DFT results

| crystal | symmetry | system | theory | result |
|---|---|---|---|---|
| Ti6NbV2Zn3 | Cmmm | - | SG4 | density of states N(E) averaged over approximately EF ± 0.4 eV 1.344 states/eV per atom; enthalpy of mixing ΔH_mix from the P4/mmm end members Ti2VZn and Ti2NbZn 8.779 meV per atom |
| GaSb | - | at 3 GPa | DFT (PBEsol) | V/N 27.1 Å^3/atom |
| Ba2AuAs | Fm-3m | - | MS0 | V/N 31.8 Å^3/atom |
| PdTe3Se2 | P2/m | - | PBEsol+DMFT | maximum long-time d-shell magnetic moment in the paramagnetic phase 0.020 Bohr magnetons; maximum short-time (τ = 0) d-shell moment 0.860 Bohr magnetons; QP mass enhancement 1.011 |